Computed values

1. α-quartz SiO2, C_Si-Va_Si pair, charge 0, C1 symmetry: PBEsol at r2SCAN's lattice (remark: may depend on the cell's size and k-points) ⟨d(C–O)⟩ over 3 O neighbors of the defect C 1.376 Å, length of the defect's shortest O-O bond 1.394 Å